DFT results

SrSiN2 (space group I-42d, tetragonal) | HSE06 hybrid DFT | ρ: 4.561 g/cc | mean nearest-neighbor separation: 1.965 Å | unit cell dimension a: 5.402 Å | lattice constant c: 7.172 Å | avg. NN distance at the Sr site (4 neighbors): 2.602 Å
YMoB4 (space group P6/mmm, hexagonal) | RPA@r²SCAN | formation energy from the elements: -0.55 eV per atom
Ti3Se3S2Te (space group P1) | r²SCAN+rVV10 | V/N: 22.3 A^3/atom
Sc3RuAg2 (space group P4/mmm, tetragonal) | LAK | formation energy from the elements: -0.37 eV per atom
CdZnSn (space group P6_3mc, hexagonal) | DFT (PBEsol) | V/N: 22.1 A^3/atom
PbSi4C3Ge2 (space group Cm) | DFT (PBEsol) | formation energy from the elements: 0.34 eV per atom
PtTeClF (space group P-1, triclinic) | GAM (remark: doubtful: it includes the strain energy of another functional's geometry) | formation energy from the elements: -0.89 eV per atom
Sc3GeS2 (space group P-3m1, trigonal) | PET-OMAD-S (machine-learned potential) | V/N: 18.1 A^3/atom
Sc3Bi2Te (space group C2/m) | DFT (PBEsol) (remark: doubtful: it relaxed to a cell whose proportions differ from the given one's by over 8%) | V/N: 25.6 A^3/atom
Cd2Nb2S7 (space group C2/m, monoclinic) | optB86b-vdW | electron effective mass: 0.35 mₑ
TaHfWMo (space group F-43m, cubic) | DFT (PBEsol) (remark: without LO-TO splitting) | highest-frequency Γ mode without LO–TO splitting: 198 cm⁻¹
Ga4B2As3Sb3 (space group P3m1, trigonal), ε_biax = +1% in the (0001) plane | PBEsol+D3(BJ) | strain-induced change in total energy: 1.645 meV atom⁻¹ | half-trace of the in-plane stress tensor (compression negative): 1.313 GPa
Zn2Hg2Se3Te (space group P3m1, trigonal) | HSE06 hybrid DFT | electron effective mass: 0.06 mₑ
LuY2Cu (space group P4/mmm, tetragonal) | DFT (PBEsol) | average DOS within approximately ±0.2 eV of the Fermi level: 1.386 states/eV per atom | ⟨v_F⟩: 2.628 10⁵ m/s | G_VRH: 27.08 GPa | aggregate Young's modulus Y (VRH): 69.51 GPa | C11: 95.16 GPa | C12: 30.89 GPa
In2Au3As5 (space group R3m, rhombohedral) | DFT (PBEsol) | average DOS within approximately ±0.2 eV of the Fermi level: 0.559 states/eV per atom
IrAg7 (space group Fm-3m, cubic) | r2SCAN meta-GGA | ρ: 11.75 g/cc | mean nearest-neighbor separation: 2.871 Å | unit cell dimension a: 8.120 Å | avg. NN distance at the Ag site (12 neighbors): 2.871 Å